Computed values

r2SCAN meta-GGA gives zinc-blende BeSe (space group F-43m) (+0.5% biaxial strain in the (001) plane) a ΔE vs. the undeformed cell of 0.389 meV atom⁻¹ and a mean in-plane normal stress in the tension-positive convention of 0.720 GPa.
DFT (PBEsol) predicts that tetragonal PbTiO3 (space group P4mm) (+3% shear strain between [110] and [001]) (remark: doubtful: it relaxed to a cell whose proportions differ from the given one's by over 8%) has a ΔE vs. the undeformed cell of 1.970 meV atom⁻¹ and a τ of 1.675 GPa.
MACE-MPA-0 (machine-learned potential) gives AlV3 (space group P4/mmm) (-2.4% biaxial strain in the (100) plane) a ΔE vs. the undeformed cell of 8.847 meV atom⁻¹ and a mean in-plane normal stress in the tension-positive convention of -4.330 GPa.
DFT-LDA gives zincblende MgTe (+1.6% biaxial strain in the (001) plane) a ΔE vs. the undeformed cell of 1.667 meV atom⁻¹ and a mean in-plane normal stress in the tension-positive convention of 0.523 GPa.
rev-vdW-DF2 predicts that Si4C3Ge (space group Pmm2) (-1% biaxial strain in the (001) plane) (remark: doubtful) has a ΔE vs. the undeformed cell of 2.431 meV atom⁻¹.
GFN1-xTB (tight binding) predicts that wurtzite BP (space group P63mc) (-1.6% uniaxial strain along [11-20]) has a ΔE vs. the undeformed cell of 3.376 meV atom⁻¹ and a longitudinal stress in uniaxial tension (+) or compression (−) of -5.709 GPa.
SevenNet-l3i5+D3(BJ) (machine-learned potential) predicts that Ta2PbO6 (space group P4/mmm) (+2.25% uniaxial strain along [001], other dimensions held) has a ΔE vs. the undeformed cell of 7.212 meV atom⁻¹ and a longitudinal stress in uniaxial tension (+) or compression (−) of 6.928 GPa.
PET-MAD-S 1.6 (machine-learned potential) predicts that Pt3CuAl2 (space group P3m1) (+2.4% biaxial strain in the (0001) plane) has a ΔE vs. the undeformed cell of 14.20 meV atom⁻¹ and a mean in-plane normal stress in the tension-positive convention of 6.131 GPa.